DFT results

Task: estimate the HISS result for a Ge dangling bond (backed by two Si and one Ge) with added Cl near the interface of SiO2 on relaxed Si0.25Ge0.75(001) (0.9 Å into the Si0.25Ge0.75 from interface 1) (remark: one site in one model; shallow levels aren't counted; a lower structure may be missing).
Answer: stable charge across the gap of Si0.25Ge0.75 0.00 e